tetragonal Sc7As3 (I4/mcm) by DFT-r2SCAN => volumetric mass density 4.29 g/cm^3, E_compound − E_competing phases -1 meV atom⁻¹, cohesive energy of the solid 4.68 eV per atom, density of states at the Fermi level 0.71 per eV per atom [expt.: density = 4.31 g/cm³ (tetragonal, X-ray density, X-ray diffraction)]
rhombohedral Sb4Te3 (R-3m) by r2SCAN+rVV10 => volumetric mass density 6.41 g/cm^3, E_compound − E_competing phases 2 meV atom⁻¹, cohesive energy of the solid 2.76 eV per atom, density of states at the Fermi level 0.04 per eV per atom